DFT results

Calculations on Ba$_2$C$_6$F$_3$ in P$\bar{3}$m1 with r²SCAN yield an optical transmission window width above the lowest-energy plasmon of 1.18 eV, a width of the energy window where the principal components of Re ε differ in sign of 2.01 eV, a C*$_{ab}$ of 82, a CIE 1976 lightness (L*) of 71, an a* (+ red, − green) of 11 and a yellowness (b*) of 82.
Calculations on Ca3YO4 in Cmmm with r²SCAN yield an optical transmission window width above the lowest-energy plasmon of 3.35 eV, a width of the energy window where the principal components of Re ε differ in sign of 0.00 eV, a C*$_{ab}$ of 90, a CIE 1976 lightness (L*) of 58, an a* (+ red, − green) of 32 and a yellowness (b*) of 84.
With r²SCAN, we obtain for NaLi$_2$Sn intermetallic in Fm$\bar{3}$m an optical transmission window width above the lowest-energy plasmon of 0.60 eV, a width of the energy window where the principal components of Re ε differ in sign of 0.00 eV, a C*$_{ab}$ of 40, a CIE 1976 lightness (L*) of 40, an a* (+ red, − green) of 19 and a yellowness (b*) of -36.
Calculations on Hg9Sc2Ge4F24 in P-3 with r2SCAN+D4 yield an optical transmission window width above the lowest-energy plasmon of 3.03 eV, a luminous transmittance in daylight (10 nm film) of 86 %, a width of the energy window where the principal components of Re ε differ in sign of 2.19 eV, a C*$_{ab}$ of 6, a CIE 1976 lightness (L*) of 81 and an a* (+ red, − green) of -1.
With r²SCAN, we obtain for potassium molybdenum oxide (KMo$_4$O$_6$) in P4/mbm an optical transmission window width above the lowest-energy plasmon of 0.00 eV, a width of the energy window where the principal components of Re ε differ in sign of 0.12 eV, a C*$_{ab}$ of 1, a CIE 1976 lightness (L*) of 64, an a* (+ red, − green) of 1 and a yellowness (b*) of 1.
Calculations on lithium copper gallium sulfide (LiCu$_2$GaS$_4$) in I$\bar{4}$ with r²SCAN yield an optical transmission window width above the lowest-energy plasmon of 0.00 eV, a width of the energy window where the principal components of Re ε differ in sign of 0.00 eV, a C*$_{ab}$ of 19, a CIE 1976 lightness (L*) of 32, an a* (+ red, − green) of 17 and a yellowness (b*) of -7.
With r²SCAN, we obtain for Ta$_3$SeS$_8$ in P2$_1$/m an optical transmission window width above the lowest-energy plasmon of 0.00 eV, a width of the energy window where the principal components of Re ε differ in sign of 1.45 eV, a C*$_{ab}$ of 11, a CIE 1976 lightness (L*) of 70, an a* (+ red, − green) of 0.00 and a yellowness (b*) of 11.
With r²SCAN, we obtain for potassium niobium molybdenum oxide (K$_8$NbMo$_7$O$_{24}$) in Pm$\bar{3}$m an optical transmission window width above the lowest-energy plasmon of 1.21 eV, a width of the energy window where the principal components of Re ε differ in sign of 0.00 eV, a C*$_{ab}$ of 65, a CIE 1976 lightness (L*) of 35, an a* (+ red, − green) of 65 and a yellowness (b*) of -5.
Calculations on Ca3Hf5N8 in R-3m with r²SCAN yield an optical transmission window width above the lowest-energy plasmon of 0.97 eV, a width of the energy window where the principal components of Re ε differ in sign of 0.00 eV, a C*$_{ab}$ of 29, a CIE 1976 lightness (L*) of 33, an a* (+ red, − green) of 4 and a yellowness (b*) of -29.
With r²SCAN, we obtain for zinc scandium hafnium nitride (ZnSc$_8$Hf$_6$N$_{15}$) in R3m an optical transmission window width above the lowest-energy plasmon of 0.67 eV, a width of the energy window where the principal components of Re ε differ in sign of 0.00 eV, a C*$_{ab}$ of 59, a CIE 1976 lightness (L*) of 44, an a* (+ red, − green) of 58 and a yellowness (b*) of -1.
With r²SCAN, we obtain for KTaO$_2$F in P3$_1$21 an optical transmission window width above the lowest-energy plasmon of 2.93 eV, a width of the energy window where the principal components of Re ε differ in sign of 0.00 eV, a C*$_{ab}$ of 63, a CIE 1976 lightness (L*) of 72, an a* (+ red, − green) of 4 and a yellowness (b*) of 63.
With r2SCAN+rVV10, we obtain for In5GaO8 in F-43m an optical transmission window width above the lowest-energy plasmon of 0.00 eV, a width of the energy window where the principal components of Re ε differ in sign of 0.00 eV, a C*$_{ab}$ of 21, a CIE 1976 lightness (L*) of 34, an a* (+ red, − green) of 13 and a yellowness (b*) of 16.
Calculations on potassium strontium silicide (K$_3$SrSi$_8$) in P6/mmm with r²SCAN yield an optical transmission window width above the lowest-energy plasmon of 0.51 eV, a width of the energy window where the principal components of Re ε differ in sign of 0.72 eV, a C*$_{ab}$ of 38, a CIE 1976 lightness (L*) of 46, an a* (+ red, − green) of 33 and a yellowness (b*) of -18.
With r²SCAN, we obtain for ScTi$_4$Si$_2$N$_8$ in R$\bar{3}$m an optical transmission window width above the lowest-energy plasmon of 0.00 eV, a width of the energy window where the principal components of Re ε differ in sign of 0.45 eV, a C*$_{ab}$ of 3, a CIE 1976 lightness (L*) of 47, an a* (+ red, − green) of 2 and a yellowness (b*) of -1.
With r²SCAN, we obtain for Sc4TaN5 in I4/m an optical transmission window width above the lowest-energy plasmon of 0.25 eV, a width of the energy window where the principal components of Re ε differ in sign of 0.00 eV, a C*$_{ab}$ of 55, a CIE 1976 lightness (L*) of 51, an a* (+ red, − green) of 53 and a yellowness (b*) of 13.
Calculations on nickel aluminum silicide (NiAlSi) in P4/nmm with r²SCAN yield an optical transmission window width above the lowest-energy plasmon of 0.00 eV, a width of the energy window where the principal components of Re ε differ in sign of 0.00 eV, a C*$_{ab}$ of 23, a CIE 1976 lightness (L*) of 61, an a* (+ red, − green) of 6 and a yellowness (b*) of -22.
Calculations on Sc3PS2 in Immm with r²SCAN yield an optical transmission window width above the lowest-energy plasmon of 0.00 eV, a width of the energy window where the principal components of Re ε differ in sign of 0.00 eV, a C*$_{ab}$ of 17, a CIE 1976 lightness (L*) of 46, an a* (+ red, − green) of 11 and a yellowness (b*) of -13.
Calculations on lithium bismuth oxide (Li$_4$Bi$_2$O) in I4/mmm with r²SCAN yield an optical transmission window width above the lowest-energy plasmon of 0.00 eV, a width of the energy window where the principal components of Re ε differ in sign of 2.34 eV, a C*$_{ab}$ of 5, a CIE 1976 lightness (L*) of 89, an a* (+ red, − green) of -3 and a yellowness (b*) of 5.
Calculations on yttrium zirconium nitride (Y$_2$ZrN$_3$) in P$\bar{3}$m1 with r²SCAN yield an optical transmission window width above the lowest-energy plasmon of 0.62 eV, a width of the energy window where the principal components of Re ε differ in sign of 0.00 eV, a C*$_{ab}$ of 41, a CIE 1976 lightness (L*) of 37, an a* (+ red, − green) of 36 and a yellowness (b*) of -21.
Calculations on indium sulfide (In$_4$S$_5$) in R$\bar{3}$m with r2SCAN+rVV10 yield an optical transmission window width above the lowest-energy plasmon of 0.73 eV, a width of the energy window where the principal components of Re ε differ in sign of 0.66 eV, a C*$_{ab}$ of 19, a CIE 1976 lightness (L*) of 42, an a* (+ red, − green) of 6 and a yellowness (b*) of -18.
With r²SCAN, we obtain for SrLa2B15H2 in I4/mmm an optical transmission window width above the lowest-energy plasmon of 0.44 eV, a width of the energy window where the principal components of Re ε differ in sign of 0.28 eV, a C*$_{ab}$ of 14, a CIE 1976 lightness (L*) of 53, an a* (+ red, − green) of -10 and a yellowness (b*) of -9.
Calculations on calcium yttrium sulfide (CaY$_2$S$_3$) in P$\bar{3}$m1 with r²SCAN yield an optical transmission window width above the lowest-energy plasmon of 1.23 eV, a width of the energy window where the principal components of Re ε differ in sign of 0.68 eV, a C*$_{ab}$ of 51, a CIE 1976 lightness (L*) of 81, an a* (+ red, − green) of -1 and a yellowness (b*) of 51.
With r2SCAN+rVV10, we obtain for lithium copper zinc germanide (Li$_8$Cu$_3$ZnGe$_4$) in P$\bar{4}$3m an optical transmission window width above the lowest-energy plasmon of 0.27 eV, a width of the energy window where the principal components of Re ε differ in sign of 0.00 eV, a C*$_{ab}$ of 61, a CIE 1976 lightness (L*) of 52, an a* (+ red, − green) of 60 and a yellowness (b*) of -11.
With r²SCAN, we obtain for NbNCl in Pmmn an optical transmission window width above the lowest-energy plasmon of 0.46 eV, a width of the energy window where the principal components of Re ε differ in sign of 2.22 eV, a C*$_{ab}$ of 34, a CIE 1976 lightness (L*) of 71, an a* (+ red, − green) of -8 and a yellowness (b*) of 33.